Computed values

Calculations on iron incorporated on the cadmium sublattice (Fe_{Cd}) in cubic cadmium sulfide (F-43m) with DD-RSH-CAM (remark: less sure for a partly filled d or f shell; this method missed its lab check) yield an ε(+/0) − Ev of 1.14 eV and an Ec − ε(+/0) of 1.54 eV. With r²SCAN+rVV10 on r²SCAN geometries, we obtain for amorphous HfO2 with one added Ir atom (mean over cells' lowest sites) (remark: not checked against measurements; a learned potential made the glass) an ε(3+/+) − Ev of 1.62 eV and an ε(+/-) − Ev of 2.81 eV. With rev-vdW-DF2, we obtain for an adatom of Au on free-standing monolayer WS2 (2H) under 2% biaxial compression (remark: such values missed their lab check) an ε(+/0) − Ev of 0.05 eV, an Ec − ε(+/0) of 1.82 eV, an ε(+1/0) vs. vacuum of -5.79 eV, an ε(0/-) − Ev of 1.54 eV, an Ec − ε(0/-) of 0.33 eV and an ε(0/-1) vs. vacuum of -4.30 eV. Calculations on Ta on Hf's site in free-standing monolayer 1T-HfSe2 with r²SCAN+rVV10 (remark: such values missed their lab check) yield an ε(+/0) − Ev of 0.54 eV, an Ec − ε(+/0) of 0.41 eV, an ε(+1/0) vs. vacuum of -5.36 eV, an ε(0/-) − Ev of 0.94 eV, an Ec − ε(0/-) of 0.01 eV and an ε(0/-1) vs. vacuum of -4.96 eV. With HSE06 hybrid DFT, we obtain for C on Te's site in 2H-MoTe2 (P63/mmc) (remark: a less sure level) an ε(0/-) − Ev of 0.79 eV and an Ec − ε(0/-) of 0.42 eV. Calculations on phosphorus incorporated on the lithium sublattice (P_{Li}) in LiNbO3-type lithium tantalate with r²SCAN with HSE06 band edges (remark: the host's gap is unsure) yield an ε(4+/2+) − Ev of 3.46 eV and an Ec − ε(4+/2+) of 1.98 eV. Calculations on the oxygen-silicon pair (O_{i}–Si_{Ga}) in monoclinic IGZO (InGaZnO4) (P2/m) (with its cations ordered, in its lowest form at each charge) with HSE06 hybrid DFT (remark: not checked against measurements) yield an ε(+/-) − Ev of 2.15 eV, a pressure coefficient of the energy separation from the VBM up to the (+1/-1) level of -11 meV/GPa and a pressure coefficient of EC − ε(+1/-1) of 34 meV/GPa. With r2SCAN meta-GGA, we obtain for the oxygen-germanium pair (O_{i}–Ge_{Zr}) in monoclinic zirconia (in its lowest form at each charge) (remark: not checked against measurements) an ε(+/0) − Ev of 0.60 eV, a pressure coefficient of the energy separation from the VBM up to the (+1/0) level of 55 meV/GPa and a pressure coefficient of EC − ε(+1/0) of -54 meV/GPa. With r²SCAN+rVV10, we obtain for Sn monovacancy in a free-standing SnO monolayer (remark: such values missed their lab check) an ε(-/2-) − Ev of 1.75 eV, an Ec − ε(-/2-) of 1.67 eV and an ε(-1/-2) vs. vacuum of -4.11 eV. With HSE06 hybrid DFT, we obtain for B on Hf's site in monoclinic HfO2 (P21/c) (remark: the host's gap may be too narrow; not checked against measurements) an ε(3+/-) − Ev of 0.91 eV and an Ec − ε(3+/-) of 4.78 eV. Calculations on As on In's site in zinc-blende InP (F-43m) with G0W0@r²SCAN + r²SCAN+rVV10 relaxation energies (remark: not converged with the cell's size; not checked against measurements) yield an ε(2+/+) − Ev of 0.59 eV and an ε(+/0) − Ev of 0.91 eV. With DD-r²SCAN, we obtain for the vacancy-aluminum pair (Va_{Si}–Al_{Si}) in silicon (Si) (net spin 2 μB at charge -1 and 1 μB at charge -2) (remark: the spin is unsure; it has rearranged away from the named sites) an ε(-/2-) − Ev of 0.91 eV and an Ec − ε(-/2-) of 0.24 eV. Calculations on the vacancy-silicon pair (Va_{Al}–Si_{Al}) in sapphire (alumina) (in its lowest form at each charge) with r2SCAN meta-GGA (remark: not checked against measurements) yield an ε(-/2-) − Ev of 0.94 eV, a pressure coefficient of the energy separation from the VBM up to the (-1/-2) level of 7 meV/GPa and a pressure coefficient of EC − ε(-1/-2) of 43 meV/GPa. With r2SCAN meta-GGA, we obtain for the vacancy-carbon pair (Va_{B}–C_{B}) in cubic boron nitride (BN) (F-43m) (in its lowest form at each charge) (remark: not checked against measurements) an ε(0/-) − Ev of 1.75 eV, a pressure coefficient of the energy separation from the VBM up to the (0/-1) level of 3 meV/GPa and a pressure coefficient of EC − ε(0/-1) of 0 meV/GPa. Calculations on hydrogen ad-atom on a free-standing MoSi2N4 sheet one layer thick with r²SCAN+rVV10 + SOC (remark: such values missed their lab check) yield an ε(+/-) − Ev of 1.01 eV, an Ec − ε(+/-) of 0.89 eV and an ε(+1/-1) vs. vacuum of -4.46 eV. Calculations on an extra Ga atom in amorphous SiBCN with 8% H (mean over cells' lowest sites) with HSE06 on r²SCAN geometries (remark: not checked against measurements; the glass is a bond-switching model; the guest binds to a flaw of the glass in some cells; a charge between them is left out, as it didn't stay on the guest) yield an ε(3+/+) − Ev of 0.61 eV. With DD-RSH-CAM + a hydrogenic model with r²SCAN's band mass, we obtain for lithium in an interstitial position (Li_{i}) in tetragonal germanium dioxide (remark: a lower state may be missing; the host's gap may be too wide; this method missed its lab check) an ε(+/0) − Ev of 5.21 eV and an Ec − ε(+/0) of 0.02 eV. Calculations on carbon in an interstitial position (C_{i}) in aluminum nitride (AlN) (in its lowest form at each charge) with DD-r²SCAN (remark: the spin is unsure; not checked against measurements) yield an ε(+/0) − Ev of 3.23 eV, a pressure coefficient of the energy separation from the VBM up to the (+1/0) level of -1 meV/GPa and a pressure coefficient of EC − ε(+1/0) of 45 meV/GPa. Calculations on niobium incorporated on the silicon sublattice (Nb_{Si}) in beta-silicon nitride (net spin 2 μB at charge -1 and 1 μB at charge -2) with DD-r²SCAN yield an ε(-/2-) − Ev of 5.86 eV and an Ec − ε(-/2-) of 1.09 eV. With HISS, we obtain for carbon incorporated on the oxygen sublattice (C_{O}) in monoclinic gallium oxide (on the O site with 3 Ga neighbours at a mean 1.87 Å, net spin 1 μB at charge +1 and 0 μB at charge 0) (remark: one charge is never the lowest (negative U); this method missed its lab check) an ε(+/0) − Ev of 2.56 eV and an Ec − ε(+/0) of 2.83 eV. Calculations on one O adatom on unsupported puckered single-layer GeSe with r²SCAN+rVV10 + SOC (remark: one charge is never the lowest in HSE06 (negative U); an unsure charge correction; such values missed their lab check) yield an ε(-/2-) − Ev of 1.09 eV, an Ec − ε(-/2-) of 0.48 eV and an ε(-1/-2) vs. vacuum of -3.88 eV. Calculations on O interstitial in amorphous In-Ga-Zn-O (In:Ga:Zn = 3:2:1) (at a site where it rests at charge 0 as a peroxide ion, with O bonded to Ga at 1.93 Å, In at 2.28 Å, and O bonded to In at 2.25 Å) with r2SCAN meta-GGA (remark: a learned potential made the glass; not checked against measurements, and a related check on crystals missed; one site in one model; includes a lasting rearrangement of the glass) yield an ε(0/2-) − Ev of 0.87 eV. With HSEsol, we obtain for bismuth incorporated on the zinc sublattice (Bi_{Zn}) in zinc oxide (ZnO) (in its lowest form at each charge) (remark: not checked against measurements) an ε(3+/2+) − Ev of 0.01 eV, a pressure coefficient of the energy separation from the VBM up to the (+3/+2) level of -35 meV/GPa and a pressure coefficient of EC − ε(+3/+2) of 50 meV/GPa. Calculations on nitrogen incorporated in place of oxygen in an amorphous oxide of In, Ga and Zn in the atomic ratio 2:3:1 (at an O site originally bonded to Ga at 1.83 Å, Ga at 1.87 Å, In at 2.16 Å) with r2SCAN meta-GGA (remark: a learned potential made the glass; not checked against measurements, and a related check on crystals missed; one site in one model) yield an ε(+/-) − Ev of 0.41 eV. Calculations on interstitial Mo in zinc-blende InAs (F-43m) with r²SCAN+rVV10 with HSE06 band edges (remark: a lower state may be missing; spin-orbit coupling matters here, and is left out; less sure for a partly filled d or f shell; a charge may not be stable; this method missed its lab check) yield an ε(3+/2+) − Ev of 0.12 eV, an Ec − ε(3+/2+) of 0.30 eV, an ε(2+/+) − Ev of 0.29 eV and an Ec − ε(2+/+) of 0.13 eV. With r²SCAN with HSE06 band edges, we obtain for silicon incorporated on the lanthanum sublattice (Si_{La}) in hexagonal lanthanum oxide (remark: r2SCAN misplaces the host's 4f levels; a charge may not be stable; the host's gap may be too narrow; this method missed its lab check) an ε(+/-) − Ev of 4.62 eV and an Ec − ε(+/-) of 0.66 eV. Calculations on Ga on Te's site in free-standing monolayer GaTe with HSE06 hybrid DFT (remark: the defect holds the carrier little better than the perfect sheet does; such values missed their lab check) yield an ε(2+/+) − Ev of -0.49 eV, an Ec − ε(2+/+) of 2.66 eV and an ε(+2/+1) vs. vacuum of -6.21 eV. With DD-RSH-CAM, we obtain for tin incorporated on the lead sublattice (Sn_{Pb}) in orthorhombic perovskite lead zirconate (Pbam) (on the 4g site with 4 O neighbours at a mean 2.50 Å) an ε(2+/0) − Ev of 1.77 eV and an Ec − ε(2+/0) of 2.60 eV. Calculations on arsenic incorporated on the titanium sublattice (As_{Ti}) in rhombohedral barium titanate with r²SCAN with HSE06 band edges (remark: the host's gap is unsure; this method missed its lab check) yield an ε(+/-) − Ev of 2.67 eV and an Ec − ε(+/-) of 1.29 eV. With DD-PBE0 on r²SCAN geometries, we obtain for an extra Mg atom in hydrogenated amorphous silicon carbide (SiC:H) with 42% H (mean over cells' lowest sites) (remark: not checked against measurements; the glass is a bond-switching model) an ε(2+/0) − Ev of 1.32 eV. Calculations on manganese in an interstitial position (Mn_{i}) in zinc-blende GeSi (F-43m) (an ordered alloy, in its lowest form at each charge) with DD-r²SCAN (remark: the spin is unsure; not checked against measurements) yield an ε(+/0) − Ev of 0.79 eV, a pressure coefficient of the energy separation from the VBM up to the (+1/0) level of -23 meV/GPa and a pressure coefficient of EC − ε(+1/0) of 6 meV/GPa. With r²SCAN+rVV10, we obtain for substrate-free 1L 2H-WSe2 with one Hf adatom (remark: the same atoms are lower as another defect; such values missed their lab check) an ε(+/0) − Ev of 1.05 eV, an Ec − ε(+/0) of 0.65 eV, an ε(+1/0) vs. vacuum of -4.29 eV, an ε(0/-) − Ev of 1.93 eV, an Ec − ε(0/-) of -0.23 eV and an ε(0/-1) vs. vacuum of -3.42 eV.